formula; case; method; remark; O 1s core-level binding energy shift relative to the O average in the defect-free film [eV]
a-InGaZnO4 (cooling rate 3 K/ps); "O atom (of a hydroxyl; neighbours Zn at 2.02 Å (which has 4 O), In at 2.17 Å (5 O), In at 2.32 Å (5 O); H at 0.990 Å; 0.99 Å from the defect) at interstitial H (charge -1; as a hydroxyl; nearest metals In at 2.5 Å, Zn at 2.6 Å, In at 2.6 Å, Ga at 2.8 Å and Zn at 2.8 Å)"; LAK ΔSCF on r2SCAN geometries; "a learned potential made the glass; it may ionize in a larger cell; metals trap two of the electrons, and in HSE06 such forms are almost never as stable as charge +1; without the cell's charged background, about 0.2 eV higher per unit of positive charge"; 1.85